Calculated properties

r2SCAN+rVV10 predicts that tetragonal (P42/nmc) Hf0.5Zr0.5O2 with Ga on 6.25% of the cation sites and compensating vacancies on 1.56% of the O sites (clamped to the polar phase's (001) plane at 0% biaxial strain, in its own lowest orientation, one quasi-random Hf15Zr15Ga2O63 cell) (remark: not checked against measurements; the tetragonal cell is distorted, and is tetragonal only on average) has an average high-frequency dielectric constant ε_∞ of 4.83. HSE06 on r2SCAN geometries gives the O atom (of those within 4 Å) whose 1s level changes most at an O vacancy (charge 0) in amorphous In-Ga-Zn-O (In:Ga:Zn = 5:1:3) (remark: such values missed their lab check; a learned potential made the glass; some sites may ionize in a larger cell; some sites aren't minima in HSE06) a 15-site mean of the magnitude of C_Q = eQV_zz/h for O-17 of 4.13 MHz, an unsigned ¹⁷O QCC (C_Q), min. over 15 sites of 1.91 MHz, a largest absolute ¹⁷O NQCC (C_Q) of 15 oxygen sites of 6.55 MHz and a 1σ dispersion in the magnitude of C_Q (e²qQ/h) for ¹⁷O over 15 sites of 1.24 MHz. PBEsol ΔSCF on r2SCAN+rVV10 geometries gives a surface Al atom (bonded to 3 N, and to O of the adsorbate; level with the adsorbate-free surface's top heavy atom) beside intact adsorbed CO2 on AlN(10-10) (clean surface) (coverage 1.08 per nm²) (remark: its lab check passed, but had no case like this; its calibration, in a metal, may not carry over) an Al 2p3/2 core-level binding energy (CLBE, from the surface's pre-adsorption vacuum level, aligned to one measured peak) of 78.99 eV. r2SCAN predicts that an O atom (bonded to 1 Ga and 2 Zn; 2.78 Å from the defect) at interstitial H (charge -1; as H on metal; nearest metals In at 1.7 Å, Ga at 2.9 Å, In at 2.9 Å, Ga at 3.4 Å and Ga at 3.5 Å) in amorphous InGaZnO4 of low density (5.53 g/cm³) (remark: not checked against measurements; a learned potential made the glass; usually not the lowest form at this charge; includes a lasting rearrangement of the glass; without the cell's charged background, about 0.2 eV higher per unit of positive charge; with the core hole its sign may differ) has an initial-state O 1s core-level shift (CLS) from the mean O binding energy in the defect-free film of 0.06 eV and an O 1s binding energy shift in the initial-state approximation, relative to the same atom without the defect of 0.41 eV. RPBE ΔSCF on r2SCAN+rVV10 geometries predicts that a C atom (bonded to H, 2 C and Ru; one of 3 alike) of intact adsorbed (2,4-dimethylpentadienyl)(ethylcyclopentadienyl)ruthenium on clean Ru(0001) (coverage 0.99 per nm²) (remark: not checked against measurements; partly dissociated, with a bond stretched by over 18%) has a core-level C 1s binding-energy shift (relative to C bonded to H, 2 C and Ru in gaseous Ru(EtCp)(dmpd), 1.43, 1.43 and 2.18 Å from its heavy neighbours, after adding the adsorbate-free surface's work function) of -0.44 eV. r2SCAN gives H_i near the interfaces of HfO2 with a SiO2 interlayer on Si(110) (5.2 Å into the amorphous HfO2 from interface 3, the second interface of SiO2 with HfO2, bonded to 1 O at charge +1, bonded to 2 Hf at charge -1) (remark: one site in one model; its depth differs with its charge; the same calculation in HSE06 missed its lab check) a thermodynamic charge-state transition energy (+1/-1) from the top of the silicon valence band of 0.31 eV. r2SCAN+rVV10 gives O2 on the 0.5 ML threefold-O (2×1) precovered W(110) surface (coverage 0.88 per nm², intact) (remark: a lower site may have been missed; at best metastable, as a reacted form is lower in r2SCAN+rVV10) a deformation energy of the substrate of 0.31 eV, an adsorbate deformation energy of 1.75 eV, an interaction energy of the strained adsorbate and surface in the distortion/interaction analysis of -5.22 eV, an E_ads,nl (nonlocal dispersion part of the adsorption energy) of -0.23 eV, a change in vibrational zero-point energy (ZPE) due to adsorption of 0.05 eV and a largest harmonic wavenumber of the adsorbed species of 616 cm⁻¹. r2SCAN predicts that an O atom (bonded to 3 In; to 3 In and 1 Zn without the defect; 2.51 Å from the defect) at an O vacancy (charge 0; the missing O was bonded to 2 In and 1 Ga; nearest metals Ga at 1.5 Å, In at 1.8 Å, In at 2.5 Å, Ga at 3.4 Å and Zn at 3.5 Å) in amorphous In-Ga-Zn-O (In:Ga:Zn = 3:1:2) (remark: not checked against measurements; a learned potential made the glass; with the core hole its sign may differ) has an initial-state O 1s core-level shift (CLS) from the mean O binding energy in the defect-free film of -0.30 eV and an O 1s binding energy shift in the initial-state approximation, relative to the same atom without the defect of 0.21 eV. ωB97X-D3(BJ) gives gaseous SiH3(OMe)⁺ (doublet, cation of: methoxysilane) a highest Hirshfeld spin population on one terminal hydrogen atom bound to the central silicon of 0.04 and a Hirshfeld ρ_spin(OCH₃) of 0.90. rev-vdW-DF2//r2SCAN+rVV10 gives the reaction GaCH3(g) + H* → GaH(CH3)* (insertion in a surface bond) at a surface Si atom on (2×1) phase of H-capped Si(001) (2.36 nm² cell) (remark: not checked against measurements) an E_a (from the adsorbed state) of 0.79 eV, a barrier height measured from the separated reactants of 0.18 eV and a ΔE‡_rev of 1.26 eV. PBE0-D3(BJ)/SMD//B3LYP-D4 predicts that the aqueous cleavage of the Si-C bond of SiF-CH2 at a corner of the cage Si4(CH2)6, whose other corners bear H (a cluster model of SiC) by water (3 further explicit waters, in pure water, associative path) (remark: this method missed its lab check; the change with temperature is unreliable) has a lg(k/s⁻¹) per bond from Eyring theory in pure H2O at 80 °C of -16.0 and a lg(k/s⁻¹) per bond from Eyring theory in pure H2O at 160 °C of -12.0. scalar-relativistic r2SCAN gives the isolated neutral Hf–Bi diatomic system (lowest electronic state found, positive if the Bi end is positive) an electric dipole moment μ(r = 1.6 Å) of -0.27 D, an electric dipole moment μ(r = 1.8 Å) of -1.76 D, an electric dipole moment μ(r = 2 Å) of -2.65 D, an electric dipole moment μ(r = 2.2 Å) of -3.44 D and an electric dipole moment μ(r = 2.4 Å) of -3.85 D.